At the perturbation theory (r2SCAN) level, 2H-LiSe2Ta (temperature: 300, bands: hse06, carriers: holes, doping: 19) shows an ε_inf specified in the AMSET settings of 11.9.
According to perturbation theory (r2SCAN), SnGeSe2 [Cm] (temperature: 900, bands: hse06, carriers: holes, doping: 19) has an ε_inf specified in the AMSET settings of 22.5.